Simulation summary

In experiments on BaCuSeF (P4/nmm), the band gap is 3.0 eV (P4/nmm, 298 K, bulk, undoped). According to G₀W₀@r²SCAN, BaCuSeF (P4/nmm) (on the r2SCAN structure) has a theoretical smallest valence-to-conduction band separation at the same k-point of 2.91 eV.